HLE16 gives Sc2SnSiO7 (Cm, No. 8) (on the lattice of Sc2SnGeO7) a direction-averaged optical dielectric constant of 3.418 and a static refractive index n(0) averaged over directions of 1.849.
r²SCAN predicts that LuAu2GaS4 (I-4, No. 82) (remark: doubtful) has a direction-averaged optical dielectric constant of 7.388 and a static refractive index n(0) averaged over directions of 2.718.
EV93 gives Sc2S3 (R-3c, No. 167) (+1.6% biaxial strain in the (11-20) plane) a direction-averaged optical dielectric constant of 7.582 and a static refractive index n(0) averaged over directions of 2.754.
r²SCAN+D3(BJ)-ATM gives NaBiHf2O6 (R3, No. 146) a direction-averaged optical dielectric constant of 4.614, a static refractive index n(0) averaged over directions of 2.148 and a Δn (n_e − n_o) of -0.082.
r²SCAN+D3(BJ) gives TaNbBi2O10 (Amm2) a direction-averaged optical dielectric constant of 4.313 and a static refractive index n(0) averaged over directions of 2.077.
GGA-PBEsol gives Sr4SbTe2Cl (I4/mmm, No. 139) (-1.2% biaxial strain in the (100) plane) (remark: doubtful) a direction-averaged optical dielectric constant of 6.859 and a static refractive index n(0) averaged over directions of 2.619.
HLE16 predicts that Pb2SrHf2O7 (I4/mmm) has a direction-averaged optical dielectric constant of 4.863, a static refractive index n(0) averaged over directions of 2.205 and a Δn (n_e − n_o) of 0.018.
GGA-PBEsol gives monoclinic Cu2SiS3 (remark: doubtful) a direction-averaged optical dielectric constant of 9.329 and a static refractive index n(0) averaged over directions of 3.054.